We ran HSE06 on a Nb-on-Hf substitution adjacent to a missing O atom in baddeleyite-type hafnium oxide (on the O site with 4 Hf neighbours at a mean 2.20 Å, net spin 1 μB at charge -2 and 2 μB at charge -3, in a metastable form at charge -3) (remark: one charge would lose its carrier to a band; the host also self-traps holes; such energies were too low in their lab check) and found that its vertical emission energy for recombination of a valence band hole with the defect in charge state -3 is 4.91 eV.